1. O6 Pb2 Sc1 Ta1 in P4/mcc: optB88-vdW (remark: doubtful: it includes the strain energy of another functional's geometry) total-energy difference E − E(ordered I4/m) 22.62 meV/atom